Simulation summary

Within HISS, an O vacancy with extra Cl near the As-terminated In0.5Ga0.5As(001)/Al2O3 interface (1.0 Å into amorphous Al2O3 from interface 1, the upper As-terminated In0.5Ga0.5As(001) face against Al2O3) (remark: one site in one model; shallow levels aren't counted; the defect moves or rebonds away from this site; includes a wider rearrangement of the stack) is found to have a thermodynamically stable charge state for E_F at the In0.5Ga0.5As valence band maximum of 1 e and a most stable defect charge when the Fermi energy is at the bottom of the In0.5Ga0.5As conduction band of -1 e.